Calculated properties

HfScCo (Ima2) / SCAN+rVV10 (remark: doubtful) / ΔE_mix vs. I4/mcm Sc2Co and I4/mcm Hf2Co: 27.02 meV per atom